{"compound": "Cu", "space_group": "No. 225", "system": "substitutional Ir on the Cu site at the 1/2⟨110⟩ 60° dislocation, b = 1/2⟨110⟩, line direction ⟨110⟩, slip plane (111), defect spacing of 7.6 Å along the line", "method": "r²SCAN on PBEsol geometries", "remark": "this method missed its lab check", "defect–dislocation binding energy, positive for attraction [eV]": 0.07}